First-principles data

first intermediate in the aqueous cleavage of the Si-O bond of SiF3-OH by water, 3 further explicit waters, in pure water, associative path; at this point: adduct
functional: ωB97M-V/SMD//B3LYP-D4
Si-O Wiberg bond order (bond to the leaving group): 0.73
IAO charge on the central Si atom: 2.03 e
q_IAO(leaving O): -0.92 e